First-principles data

Task: estimate the hybrid DFT (HSE06) result for the point defect Cd_Si in 4H-silicon carbide (4H polytype, -2 charge state at the silicon h site) (remark: from a small supercell, whose images affect the defect strongly).
Answer: distance from Cd to C (the 3 nearest C) 2.13 Å, stretching force constant between Cd and C (the 3 nearest C) 10.0 eV/Å², distance from Cd to C (the 4th nearest C) 2.15 Å and stretching force constant between Cd and C (the 4th nearest C) 9.2 eV/Å²